{"formula": "Sb-doped CdTe (F-43m, 9.0×10²⁰ cm⁻³, 6.25% of Te sites substituted)", "case": "periodic doping, neutral charge state, lattice vectors held at pristine r2SCAN+rVV10 values, SOC off", "xc": "r2SCAN meta-GGA", "remark": "not checked against measurements", "mean energy of the Sb p level in the valence band (above the valence band edge) [eV]": -0.47, "bottom of the Sb p level in the valence band (above the valence band edge) [eV]": -0.72, "top of the Sb p level in the valence band (above the valence band edge) [eV]": -0.24, "filling of the Sb p level in the valence band [%]": 100, "share on Sb of the Sb p level in the valence band [%]": 31}